| formula | system | method | remark | result |
|---|---|---|---|---|
| aqueous-phase attack of the HF₂⁻ ion that cleaves the Si–N bond of Si(NHSiH₃)(NH₂)₂-NHSiH₃ (a cluster representing silicon nitride) | 3 further explicit waters, etchant at 1 mol/L, associative path | ωB97M-V/C-PCM//B3LYP-D4 | this method missed its lab check | Gibbs energy of the fourth intermediate relative to the separated reactants (adduct, 25 °C) 26.7 kJ/mol; Gibbs energy of the fifth intermediate relative to the separated reactants (adduct, 25 °C) 26.9 kJ/mol; Gibbs energy of the fourth transition state relative to the separated reactants (Si-N breaks, 25 °C) 26.1 kJ/mol; Gibbs energy of the product complex relative to the separated reactants (25 °C) -28.2 kJ/mol |
| aqueous cleavage of the Si-N bond of Si(NH2)3-NH2 (a cluster model of silicon nitride) by water (helped by acetic acid) | 3 further explicit waters, etchant at 1 mol/L, associative path | LC-ωPBE-D3(BJ)/SMD//B3LYP-D4 | this method missed its lab check | Gibbs energy of the fourth intermediate relative to the separated reactants (adduct, 25 °C) -68.8 kJ/mol; Gibbs energy of the fifth intermediate relative to the separated reactants (adduct, 25 °C) -70.5 kJ/mol; Gibbs energy of the fourth transition state relative to the separated reactants (Si-N breaks, 25 °C) -26.6 kJ/mol; Gibbs energy of the product complex relative to the separated reactants (25 °C) -105.1 kJ/mol |
| Si–N scission by HF(aq) at Si(NH₂)₂-NH in cyclo-Si(NH₂)₂NH(SiH₂NH)₂ (Si3N4 cluster model) | 3 further explicit waters, etchant at 1 mol/L, associative path | LC-ωPBE-D3(BJ)/SMD//B3LYP-D4 | this method missed its lab check | Gibbs energy of the fourth intermediate relative to the separated reactants (adduct, 25 °C) -7.9 kJ/mol; Gibbs energy of the product complex relative to the separated reactants (25 °C) -80.3 kJ/mol |
| ethylenediamine-assisted hydrolysis of the Si–N bond in the silicon nitride cluster model SiF₃-N(SiH₃)₂ in aqueous solution | 3 further explicit waters, etchant at 1 mol/L, associative path | PBE0-D3(BJ)/SMD//B3LYP-D4 | this method missed its lab check | Gibbs energy of the fourth intermediate relative to the separated reactants (adduct, 25 °C) -24.8 kJ/mol; Gibbs energy of the fifth transition state relative to the separated reactants (Si-N breaks, 25 °C) -24.2 kJ/mol; Gibbs energy of the product complex relative to the separated reactants (25 °C) -77.8 kJ/mol |
| aqueous Si–N cleavage of the Si(NHSiH₃)(NH₂)₂-NHSiH₃ cluster model of SiN_x with water as the reactant and H₃PO₄ as the promoter | 3 further explicit waters, etchant at 1 mol/L, associative path | r²SCAN-D4/SMD//B3LYP-D4 | this method missed its lab check | Gibbs energy of the fourth intermediate relative to the separated reactants (adduct, 25 °C) -24.6 kJ/mol; Gibbs energy of the fifth intermediate relative to the separated reactants (adduct, 25 °C) -33.4 kJ/mol; Gibbs energy of the sixth transition state relative to the separated reactants (Si-N breaks, 25 °C) -25.1 kJ/mol; Gibbs energy of the product complex relative to the separated reactants (25 °C) -83.5 kJ/mol |
| F⁻-promoted Si–O bond hydrolysis of the SiO₂ cluster model SiF₃-OSiH₃ in water | 3 further explicit waters, etchant at 1 mol/L, associative path | ωB97M-V/SMD//B3LYP-D4 | this method missed its lab check | Gibbs energy of the fourth intermediate relative to the separated reactants (adduct, 25 °C) -16.4 kJ/mol; Gibbs energy of the fifth intermediate relative to the separated reactants (adduct, 25 °C) 22.4 kJ/mol; Gibbs energy of the sixth transition state relative to the separated reactants (Si-O breaks, 25 °C) 22.8 kJ/mol; Gibbs energy of the product complex relative to the separated reactants (25 °C) -10.4 kJ/mol |
| the aqueous cleavage of the Si-N bond of Si(NH2)2F-NHSiH3 (a cluster model of silicon nitride) by water (helped by H2PO4⁻) | 3 further explicit waters, etchant at 1 mol/L, associative path | ωB97M-V/SMD//B3LYP-D4 | this method missed its lab check | Gibbs energy of the fourth intermediate relative to the separated reactants (adduct, 25 °C) -29.9 kJ/mol; Gibbs energy of the fifth transition state relative to the separated reactants (Si-O forms, 25 °C) -7.3 kJ/mol; Gibbs energy of the fifth intermediate relative to the separated reactants (adduct, 25 °C) -17.7 kJ/mol; Gibbs energy of the sixth intermediate relative to the separated reactants (adduct, 25 °C) -41.6 kJ/mol; Gibbs energy of the seventh transition state relative to the separated reactants (H transfer, 25 °C) -31.9 kJ/mol; Gibbs energy of the seventh intermediate relative to the separated reactants (adduct, 25 °C) -50.1 kJ/mol |
| aqueous cleavage of the Si-N bond of Si(NH2)2F-NHSiH3 (a cluster model of silicon nitride) by NH2OH (by its O) | 3 further explicit waters, etchant at 1 mol/L, associative path | ωB97M-V/C-PCM//B3LYP-D4 | this method missed its lab check | Gibbs energy of the fourth intermediate relative to the separated reactants (adduct, 25 °C) 24.8 kJ/mol; Gibbs energy of the fifth transition state relative to the separated reactants (Si-O forms, 25 °C) 47.7 kJ/mol; Gibbs energy of the fifth intermediate relative to the separated reactants (adduct, 25 °C) -28.6 kJ/mol; Gibbs energy of the sixth intermediate relative to the separated reactants (adduct, 25 °C) 31.5 kJ/mol; Gibbs energy of the seventh intermediate relative to the separated reactants (adduct, 25 °C) 18.3 kJ/mol; Gibbs energy of the eighth transition state relative to the separated reactants (Si-N breaks, 25 °C) 19.1 kJ/mol |
| Si–O scission by 2 HF(aq) in the Si(OH)F₂-OSiH₃ cluster representing SiO₂ | 3 further explicit waters, etchant at 1 mol/L, its parts already together, associative path | ωB97M-V/SMD//B3LYP-D4 | this method missed its lab check | Gibbs energy of the fourth intermediate relative to the separated reactants (adduct, 25 °C) 2.2 kJ/mol; Gibbs energy of the fifth intermediate relative to the separated reactants (adduct, 25 °C) -18.1 kJ/mol; Gibbs energy of the sixth transition state relative to the separated reactants (Si-O breaks and H transfer, 25 °C) 16.3 kJ/mol; Gibbs energy of the product complex relative to the separated reactants (25 °C) -14.7 kJ/mol |
| the aqueous oxidation of the Si-Sn bond of SiF3-SnH3 (a cluster model of SiGeSn) by HO2⁻ | 3 further explicit waters, etchant at 1 mol/L, multistep oxidation | ωB97M-V/C-PCM//B3LYP-D4 | this method missed its lab check | Gibbs energy of the fourth intermediate relative to the separated reactants (with the bond broken and a new group on the center, 25 °C) -50.5 kJ/mol; Gibbs energy of the fifth transition state relative to the separated reactants (H transfer, 25 °C) -47.3 kJ/mol; Gibbs energy of the fifth intermediate relative to the separated reactants (with the bond broken and a new group on the center, 25 °C) -57.8 kJ/mol; Gibbs energy of the sixth transition state relative to the separated reactants (Si-Sn forms, 25 °C) -36.2 kJ/mol; Gibbs energy of the sixth intermediate relative to the separated reactants (adduct, 25 °C) -57.1 kJ/mol; Gibbs energy of the seventh transition state relative to the separated reactants (Si-O breaks, 25 °C) -55.8 kJ/mol |
| the aqueous cleavage of the Si-N bond of SiF3-N(SiH3)2 (a cluster model of silicon nitride) by water (helped by HF) | 3 further explicit waters, etchant at 1 mol/L, associative path | r²SCAN-D4/SMD//B3LYP-D4 | this method missed its lab check | Gibbs energy of the fourth intermediate relative to the separated reactants (adduct, 25 °C) -22.4 kJ/mol; Gibbs energy of the fifth transition state relative to the separated reactants (Si-F breaks and 2 H transfers, 25 °C) 39.1 kJ/mol; Gibbs energy of the fifth intermediate relative to the separated reactants (adduct, 25 °C) 15.0 kJ/mol; Gibbs energy of the sixth transition state relative to the separated reactants (Si-N breaks, 25 °C) 11.5 kJ/mol; Gibbs energy of the product complex relative to the separated reactants (25 °C) -17.5 kJ/mol |
| aqueous-phase oxidation of SiHF₂-H at the Si-H bond by the HO₂⁻ anion | 3 further explicit waters, etchant at 1 mol/L, multistep oxidation | LC-ωPBE-D3(BJ)/SMD//B3LYP-D4 | this method missed its lab check | Gibbs energy of the fourth intermediate relative to the separated reactants (adduct, 25 °C) -46.1 kJ/mol; Gibbs energy of the fifth transition state relative to the separated reactants (H-O forms, Si-H breaks, O-O breaks and H transfer, 25 °C) 50.2 kJ/mol; Gibbs energy of the product complex relative to the separated reactants (25 °C) -505.6 kJ/mol |
| aqueous cleavage of the Si-O bond of Si(CH2SiH3)(OH)2-OSiH3 (a cluster model of a low-k film or a silane's monolayer) by HF with H3O⁺ | 3 further explicit waters, etchant at 1 mol/L, its parts already together, associative path | ωB97M-V/SMD//B3LYP-D4 | this method missed its lab check | Gibbs energy of the fourth intermediate relative to the separated reactants (adduct, 25 °C) 40.7 kJ/mol; Gibbs energy of the product complex relative to the separated reactants (25 °C) 7.9 kJ/mol |
| aqueous cleavage of the Si-N bond of Si(SiH3)(NH2)2-NHSiH3 (a cluster model of silicon-rich nitride) by HF with H3O⁺ | 3 further explicit waters, etchant at 1 mol/L, its parts already together, associative path | LC-ωPBE-D3(BJ)/SMD//B3LYP-D4 | this method missed its lab check | Gibbs energy of the fourth intermediate relative to the separated reactants (adduct, 25 °C) -120.8 kJ/mol; Gibbs energy of the fifth transition state relative to the separated reactants (Si-N breaks, 25 °C) -101.5 kJ/mol; Gibbs energy of the product complex relative to the separated reactants (25 °C) -129.6 kJ/mol |
| Si–N acid hydrolysis with H₃O⁺(aq) at Si(NH₂)₂-NH in cyclo-Si(NH₂)₂NH(SiH₂NH) (Si3N4 cluster model) | 3 further explicit waters, etchant at 1 mol/L, associative path | LC-ωPBE-D3(BJ)/SMD//B3LYP-D4 | this method missed its lab check | Gibbs energy of the fourth intermediate relative to the separated reactants (adduct, 25 °C) -101.3 kJ/mol; Gibbs energy of the fifth transition state relative to the separated reactants (Si-N breaks, 25 °C) -94.1 kJ/mol; Gibbs energy of the product complex relative to the separated reactants (25 °C) -170.0 kJ/mol |
| aqueous cleavage of the Si-O bond of Si(OSiH3)F2-OSiH3 (a cluster model of SiO2) by water (helped by NH4⁺) | 3 further explicit waters, etchant at 1 mol/L, associative path | PBE0-D3(BJ)/SMD//B3LYP-D4 | this method missed its lab check | Gibbs energy of the fourth intermediate relative to the separated reactants (adduct, 25 °C) 54.0 kJ/mol; Gibbs energy of the fourth transition state relative to the separated reactants (Si-O breaks, 25 °C) 58.3 kJ/mol; Gibbs energy of the product complex relative to the separated reactants (25 °C) 35.2 kJ/mol |
| the aqueous cleavage of the Si-O bond of Si(NH2)2(OH)-OSiH3 (a cluster model of silicon oxynitride) by water (helped by H3PO4) | 3 further explicit waters, etchant at 1 mol/L, associative path | ωB97M-V/C-PCM//B3LYP-D4 | this method missed its lab check | Gibbs energy of the fourth intermediate relative to the separated reactants (adduct, 25 °C) -36.1 kJ/mol; Gibbs energy of the fifth transition state relative to the separated reactants (Si-O breaks, 25 °C) -15.2 kJ/mol; Gibbs energy of the fifth intermediate relative to the separated reactants (adduct, 25 °C) -41.1 kJ/mol; Gibbs energy of the sixth transition state relative to the separated reactants (Si-O forms, 25 °C) -0.2 kJ/mol; Gibbs energy of the sixth intermediate relative to the separated reactants (adduct, 25 °C) -33.6 kJ/mol; Gibbs energy of the seventh intermediate relative to the separated reactants (adduct, 25 °C) -22.2 kJ/mol |
| hydrolytic cleavage of the silicon–oxygen bond of the SiO₂ model compound SiF₃-OSiH₃ facilitated by aqueous NH₃ | 3 further explicit waters, etchant at 1 mol/L, associative path | ωB97M-V/SMD//B3LYP-D4 | this method missed its lab check | Gibbs energy of the fourth intermediate relative to the separated reactants (adduct, 25 °C) 3.6 kJ/mol; Gibbs energy of the product complex relative to the separated reactants (25 °C) -30.9 kJ/mol |
| the aqueous cleavage of the Ge-O bond of Ge(OH)2F-OSiH3 (a cluster model of SiGe's oxide) by HF with H3O⁺ | 3 further explicit waters, etchant at 1 mol/L, its parts already together, associative path | ωB97M-V/SMD//B3LYP-D4 | this method missed its lab check | Gibbs energy of the fourth intermediate relative to the separated reactants (adduct, 25 °C) 5.1 kJ/mol; Gibbs energy of the fifth intermediate relative to the separated reactants (adduct, 25 °C) 16.5 kJ/mol; Gibbs energy of the sixth transition state relative to the separated reactants (Ge-O breaks, 25 °C) 31.6 kJ/mol; Gibbs energy of the product complex relative to the separated reactants (25 °C) 15.6 kJ/mol |
| the aqueous cleavage of the Ge-O bond of Ge(OH)2F-OSiH3 (a cluster model of SiGe's oxide) by HF | 3 further explicit waters, etchant at 1 mol/L, associative path | LC-ωPBE-D3(BJ)/SMD//B3LYP-D4 | this method missed its lab check | Gibbs energy of the fourth intermediate relative to the separated reactants (adduct, 25 °C) 32.4 kJ/mol; Gibbs energy of the fifth transition state relative to the separated reactants (Ge-O breaks, 25 °C) 35.6 kJ/mol; Gibbs energy of the product complex relative to the separated reactants (25 °C) 16.4 kJ/mol |
| Si-N cleavage reaction in the SiN_x wet etch by aqueous H₂SO₄ (model cluster Si(NH₂)₂F-NHSiH₃) | 3 further explicit waters, etchant at 1 mol/L, its parts already together, associative path | ωB97M-V/SMD//B3LYP-D4 | this method missed its lab check | Gibbs energy of the fourth intermediate relative to the separated reactants (adduct, 25 °C) -67.7 kJ/mol; Gibbs energy of the fifth intermediate relative to the separated reactants (adduct, 25 °C) -83.7 kJ/mol; Gibbs energy of the sixth transition state relative to the separated reactants (3 H transfers, 25 °C) -56.3 kJ/mol; Gibbs energy of the sixth intermediate relative to the separated reactants (adduct, 25 °C) -119.4 kJ/mol; Gibbs energy of the seventh transition state relative to the separated reactants (Si-N breaks, 25 °C) -82.8 kJ/mol; Gibbs energy of the product complex relative to the separated reactants (25 °C) -102.6 kJ/mol |
| H₃PO₄-mediated aqueous Si–N bond hydrolysis in the Si(OSiH₃)(NH₂)₂-NHSiH₃ cluster model of SiO_xN_y | 3 further explicit waters, etchant at 1 mol/L, associative path | r²SCAN-D4/SMD//B3LYP-D4 | this method missed its lab check | Gibbs energy of the fourth intermediate relative to the separated reactants (adduct, 25 °C) -52.4 kJ/mol; Gibbs energy of the fifth transition state relative to the separated reactants (Si-O breaks, 25 °C) -24.4 kJ/mol; Gibbs energy of the fifth intermediate relative to the separated reactants (adduct, 25 °C) -54.5 kJ/mol; Gibbs energy of the sixth transition state relative to the separated reactants (2 H transfers, 25 °C) -22.2 kJ/mol; Gibbs energy of the sixth intermediate relative to the separated reactants (adduct, 25 °C) -21.5 kJ/mol; Gibbs energy of the seventh transition state relative to the separated reactants (H transfer, 25 °C) -22.9 kJ/mol |
| reaction Si(OH)₃-OSn(OH)₃ + H₃PO₄ (aqueous Si–O cleavage, Sn silicate cluster model) | 3 further explicit waters, etchant at 1 mol/L, associative path | PBE0-D3(BJ)/SMD//B3LYP-D4 | this method missed its lab check; includes the metal's uptake of water; the metal may hold too few waters; forms with a further bridge, which can be much lower, were left out | Gibbs energy of the fourth intermediate relative to the separated reactants (adduct, 25 °C) 20.3 kJ/mol; Gibbs energy of the product complex relative to the separated reactants (25 °C) -32.7 kJ/mol |
| cleavage of the Si-N bond in SiF₃-NHSiH₃ (Si3N4 cluster model) by aqueous F⁻ in the presence of NH₄⁺ | 3 further explicit waters, etchant at 1 mol/L, its parts already together, associative path | r²SCAN-D4/SMD//B3LYP-D4 | this method missed its lab check | Gibbs energy of the fourth intermediate relative to the separated reactants (adduct, 25 °C) -56.7 kJ/mol; Gibbs energy of the fifth transition state relative to the separated reactants (Si-N breaks, 25 °C) -37.2 kJ/mol; Gibbs energy of the product complex relative to the separated reactants (25 °C) -57.7 kJ/mol |
| aqueous-phase silicon–nitrogen bond cleavage by HF with participation of H₃O⁺ in hydrogen-rich nitride or polysilazane modeled as the SiH₂(NH₂)–NHSiH₃ cluster | 3 further explicit waters, etchant at 1 mol/L, its parts already together, associative path | r²SCAN-D4/SMD//B3LYP-D4 | this method missed its lab check | Gibbs energy of the fourth intermediate relative to the separated reactants (adduct, 25 °C) -76.5 kJ/mol; Gibbs energy of the product complex relative to the separated reactants (25 °C) -109.0 kJ/mol |
| the aqueous cleavage of the Si-O bond of SiF3-OSi(OH)3 (a cluster model of SiO2) by H2PO4⁻ | 3 further explicit waters, etchant at 1 mol/L, associative path | PBE0-D3(BJ)/SMD//B3LYP-D4 | this method missed its lab check | Gibbs energy of the fourth intermediate relative to the separated reactants (adduct, 25 °C) -1.3 kJ/mol; Gibbs energy of the fifth transition state relative to the separated reactants (Si-O breaks, 25 °C) 12.9 kJ/mol; Gibbs energy of the product complex relative to the separated reactants (25 °C) -19.4 kJ/mol |
| attack of HF₂⁻, accompanied by NH₄⁺, that cleaves the Si–O bond of Si(OH)F₂-OSiH₃ (a molecular model of SiO₂) in water | 3 further explicit waters, etchant at 1 mol/L, its parts already together, associative path | ωB97M-V/C-PCM//B3LYP-D4 | this method missed its lab check | Gibbs energy of the fourth intermediate relative to the separated reactants (adduct, 25 °C) 4.8 kJ/mol; Gibbs energy of the fifth transition state relative to the separated reactants (Si-O breaks, 25 °C) 7.5 kJ/mol; Gibbs energy of the product complex relative to the separated reactants (25 °C) -11.6 kJ/mol |
| rupture of the Si–N linkage of Si(NH₂)₃–N(SiH₃)₂ (a molecular model of silicon nitride) by H₃PO₄ and H₃O⁺ acting together in water | 3 further explicit waters, etchant at 1 mol/L, its parts already together, associative path | r²SCAN-D4/SMD//B3LYP-D4 | this method missed its lab check | Gibbs energy of the fourth intermediate relative to the separated reactants (adduct, 25 °C) -141.8 kJ/mol; Gibbs energy of the fifth transition state relative to the separated reactants (3 H transfers, 25 °C) -96.9 kJ/mol; Gibbs energy of the fifth intermediate relative to the separated reactants (adduct, 25 °C) -117.2 kJ/mol; Gibbs energy of the sixth transition state relative to the separated reactants (Si-N breaks, 25 °C) -98.7 kJ/mol; Gibbs energy of the product complex relative to the separated reactants (25 °C) -127.1 kJ/mol |
| Si-N cleavage reaction in the SiN_x wet etch by aqueous HF (model cluster Si(NH₂)₂F-NHSiH₃) | 6 further explicit waters, etchant at 1 mol/L, associative path | PBE0-D3(BJ)/SMD//B3LYP-D4 | this method missed its lab check | Gibbs energy of the fourth intermediate relative to the separated reactants (adduct, 25 °C) -69.9 kJ/mol; Gibbs energy of the fifth transition state relative to the separated reactants (H transfer, 25 °C) -44.2 kJ/mol; Gibbs energy of the fifth intermediate relative to the separated reactants (adduct, 25 °C) -40.0 kJ/mol; Gibbs energy of the sixth transition state relative to the separated reactants (H transfer, 25 °C) -33.8 kJ/mol; Gibbs energy of the sixth intermediate relative to the separated reactants (adduct, 25 °C) -29.4 kJ/mol; Gibbs energy of the seventh transition state relative to the separated reactants (Si-N breaks, 25 °C) -11.7 kJ/mol |
| Si–N bond scission by HF in water for the SiH(NH₂)₂–NHSiH₃ cluster model of H-rich SiN_x or polysilazane | 3 further explicit waters, etchant at 1 mol/L, associative path | r²SCAN-D4/SMD//B3LYP-D4 | this method missed its lab check | Gibbs energy of the fourth intermediate relative to the separated reactants (adduct, 25 °C) -35.9 kJ/mol; Gibbs energy of the fifth transition state relative to the separated reactants (Si-N breaks and H transfer, 25 °C) -26.4 kJ/mol; Gibbs energy of the product complex relative to the separated reactants (25 °C) -99.0 kJ/mol |
| wet-etch step in which H₃PO₄ in water breaks the Si-O bond of SiF₃-OGe(OH)₃ (cluster model of the oxide formed on SiGe) | 3 further explicit waters, etchant at 1 mol/L, associative path | r²SCAN-D4/SMD//B3LYP-D4 | this method missed its lab check | Gibbs energy of the fourth intermediate relative to the separated reactants (adduct, 25 °C) 20.0 kJ/mol; Gibbs energy of the fifth transition state relative to the separated reactants (Si-O breaks, 25 °C) 27.7 kJ/mol; Gibbs energy of the product complex relative to the separated reactants (25 °C) 16.3 kJ/mol |
| aqueous Si–N cleavage of the Si(NH₂)₂F-NHSiH₃ cluster model of SiN_x with water as the reactant and NH₃ as the promoter | 3 further explicit waters, etchant at 1 mol/L, associative path | LC-ωPBE-D3(BJ)/SMD//B3LYP-D4 | this method missed its lab check | Gibbs energy of the fourth intermediate relative to the separated reactants (adduct, 25 °C) 9.8 kJ/mol; Gibbs energy of the fifth transition state relative to the separated reactants (Si-N breaks, 25 °C) 28.3 kJ/mol; Gibbs energy of the product complex relative to the separated reactants (25 °C) -42.1 kJ/mol |